silicon carbodiimide nitride (Aea2, No. 41), hafnium at the carbon position by DFT-HSE06 (remark: this charge state isn't settled) -> distance from the Hf atom to its nearest neighbour, N (charge -3) 1.92 Å, displacement of the Hf atom from the lattice site (charge -3) 1.68 Å, distance from the Hf atom to its nearest neighbour, N (charge -4) 1.90 Å, displacement of the Hf atom from the lattice site (charge -4) 1.28 Å